Computed values

According to rev-vdW-DF2, CH3OH adsorbed on Mo(110) precovered with 5.3 I per nm² (1.12 nm² cell) (remark: the layer rearranges into a higher form than its reference, and a lower one may exist) has a closest O(ads)–Mo(surf) contact of 2.24 angstrom, a longest C-H bond length in the adsorbate of 1.10 angstrom, a C–O bond length in the adsorbate of 1.44 angstrom and an O–H bond length in the adsorbate of 0.98 angstrom.